r2SCAN predicts that orthorhombic Sc$_6$Ni$_2$Ge (Immm) has a nearest neighbours (Ni–Ni) of 2.42 Å, a nearest neighbours (Sc–Ni) of 2.50 Å and a nearest neighbours (Sc–Ge) of 2.78 Å.
r2SCAN+U gives monoclinic indium manganite (MnInO$_3$) (P2$_1$/m) a nearest neighbours (Mn–O) of 1.85 Å and a nearest neighbours (In–O) of 2.15 Å.
r2SCAN gives monoclinic silver pyrosulfate (Ag$_2$S$_2$O$_7$) (C2/m) a nearest neighbours (S–O) of 1.45 Å and a nearest neighbours (Ag–O) of 2.41 Å.
r2SCAN predicts that Zr2CAs (P63/mmc) has a nearest neighbours (Zr–C) of 2.38 Å and a nearest neighbours (Zr–As) of 2.75 Å.
r2SCAN gives monoclinic Sr$_2$InSn$_4$ (P2$_1$/m) a nearest neighbours (In–Sn) of 2.99 Å, a nearest neighbours (Sn–Sn) of 2.99 Å and a nearest neighbours (Sr–Sn) of 3.31 Å.
r2SCAN predicts that triclinic Au$_6$ZnGa (P$\bar{1}$) has a nearest neighbours (Au–Ga) of 2.58 Å and a nearest neighbours (Au–Zn) of 2.60 Å.
r2SCAN predicts that monoclinic Na$_5$AmNbP$_4$ (Cc) has a nearest neighbours (Nb–P) of 2.38 Å, a nearest neighbours (Na–P) of 2.84 Å and a nearest neighbours (Am–P) of 2.89 Å.
r2SCAN+rVV10 gives orthorhombic RuI$_2$Cl$_2$ (Cmmm) a nearest neighbours (Ru–Cl) of 2.36 Å and a nearest neighbours (Ru–I) of 2.68 Å.
r2SCAN+U+rVV10 gives orthorhombic CsCu$_4$Cl$_7$ (Pmn2$_1$) a nearest neighbours (Cu–Cl) of 2.21 Å and a nearest neighbours (Cs–Cl) of 3.50 Å.
r2SCAN+rVV10 predicts that monoclinic Tl$_3$Bi$_2$ScSe$_6$ (C2/m) has a nearest neighbours (Sc–Se) of 2.75 Å, a nearest neighbours (Bi–Se) of 2.93 Å and a nearest neighbours (Tl–Se) of 3.22 Å.
r2SCAN gives rhombohedral NaCd$_2$Zn$_2$P$_3$ (R$\bar{3}$m) a nearest neighbours (Zn–P) of 2.36 Å, a nearest neighbours (Cd–P) of 2.60 Å and a nearest neighbours (Na–P) of 3.08 Å.
r2SCAN predicts that tetragonal Rb$_2$EuF$_4$ (I4/mmm) has a nearest neighbours (Eu–F) of 2.35 Å and a nearest neighbours (Rb–F) of 2.66 Å.
r2SCAN gives Sc5RuGa4 (P4/mmm) a nearest neighbours (Sc–Ru) of 2.77 Å and a nearest neighbours (Sc–Ga) of 2.87 Å.
r2SCAN predicts that CuPdO2 (Pmna) has a nearest neighbours (Cu–O) of 1.95 Å and a nearest neighbours (Pd–O) of 2.02 Å.
r2SCAN predicts that monoclinic Ac$_4$AuO$_7$ (C2/m) has a nearest neighbours (Au–O) of 2.07 Å and a nearest neighbours (Ac–O) of 2.38 Å.
r2SCAN predicts that triclinic KHg$_2$ZnF$_8$ (P$\bar{1}$) has a nearest neighbours (Zn–F) of 1.97 Å, a nearest neighbours (Hg–F) of 2.11 Å and a nearest neighbours (K–F) of 2.54 Å.
r2SCAN+rVV10 predicts that monoclinic SrCuSbTe$_3$ (P2$_1$/m) has a nearest neighbours (Cu–Te) of 2.61 Å, a nearest neighbours (Sb–Te) of 3.03 Å and a nearest neighbours (Sr–Te) of 3.32 Å.
r2SCAN gives SrCu2Al2 (P4/nmm) a nearest neighbours (Cu–Al) of 2.46 Å and a nearest neighbours (Sr–Cu) of 3.30 Å.
r2SCAN+rVV10 gives trigonal In$_3$SBr$_7$ (P3m1) a nearest neighbours (In–S) of 2.52 Å and a nearest neighbours (In–Br) of 2.70 Å.
r2SCAN predicts that La2PdAu (Pmc21) has a nearest neighbours (Pd–Au) of 3.03 Å, a nearest neighbours (La–Pd) of 3.04 Å and a nearest neighbours (La–Au) of 3.11 Å.
r2SCAN+rVV10 gives triclinic C$_6$H$_9$BrN$_2$O$_6$P$_2$ (P$\bar{1}$) a nearest neighbours (H–O) of 1.01 Å, a nearest neighbours (H–N) of 1.02 Å, a nearest neighbours (C–H) of 1.08 Å, a nearest neighbours (C–N) of 1.34 Å, a nearest neighbours (C–C) of 1.37 Å and a nearest neighbours (P–O) of 1.49 Å.
r2SCAN+rVV10 predicts that NaPu₅Cl₁₂ (sodium plutonium chloride) (C2/m) has a nearest neighbours (Pu–Cl) of 2.88 Å and a nearest neighbours (Na–Cl) of 2.91 Å.
r2SCAN+rVV10 gives Sr2LaPaBi4 (P2/m) a nearest neighbours (Pa–Bi) of 3.11 Å, a nearest neighbours (La–Bi) of 3.28 Å and a nearest neighbours (Sr–Bi) of 3.34 Å.
r2SCAN+rVV10 predicts that Fr2AgAsS4 (P-1) has a nearest neighbours (As–S) of 2.16 Å, a nearest neighbours (Ag–S) of 2.46 Å and a nearest neighbours (Fr–S) of 3.46 Å.
r2SCAN+rVV10 predicts that tetragonal HoZrSb (I4/mmm) has a nearest neighbours (Zr–Zr) of 3.00 Å, a nearest neighbours (Zr–Sb) of 3.06 Å and a nearest neighbours (Ho–Sb) of 3.08 Å.
r2SCAN gives Pt4Cu7Au (P-3m1) a nearest neighbours (Cu–Cu) of 2.49 Å, a nearest neighbours (Pt–Cu) of 2.64 Å and a nearest neighbours (Au–Au) of 2.72 Å.
r2SCAN gives rhombohedral Ca$_3$MgPt$_8$ (R3m) a nearest neighbours (Pt–Pt) of 2.66 Å, a nearest neighbours (Ca–Pt) of 3.08 Å and a nearest neighbours (Mg–Pt) of 3.09 Å.
r2SCAN predicts that orthorhombic Ag$_4$Zn$_8$Al (Pmm2) has a nearest neighbours (Zn–Al) of 2.58 Å, a nearest neighbours (Zn–Zn) of 2.62 Å, a nearest neighbours (Ag–Zn) of 2.71 Å and a nearest neighbours (Ag–Ag) of 2.78 Å.
r2SCAN+rVV10 predicts that monoclinic C$_9$H$_8$BrIOSe (P2$_1$) has a nearest neighbours (H–O) of 1.00 Å, a nearest neighbours (C–H) of 1.08 Å, a nearest neighbours (C–C) of 1.33 Å, a nearest neighbours (C–Se) of 1.89 Å, a nearest neighbours (C–Br) of 1.90 Å and a nearest neighbours (C–I) of 2.11 Å.
r2SCAN predicts that monoclinic RbBiIF$_3$ (C2/m) has a nearest neighbours (Bi–F) of 2.08 Å, a nearest neighbours (Rb–F) of 2.77 Å and a nearest neighbours (I–F) of 3.50 Å.
r2SCAN gives orthorhombic RhPtGe$_2$ (Pmn2$_1$) a nearest neighbours (Pt–Ge) of 2.46 Å and a nearest neighbours (Rh–Ge) of 2.48 Å.
r2SCAN gives K7PbBi2B15O30 (R32) a nearest neighbours (B–O) of 1.34 Å, a nearest neighbours (Bi–O) of 2.34 Å, a nearest neighbours (Pb–O) of 2.57 Å and a nearest neighbours (K–O) of 2.75 Å.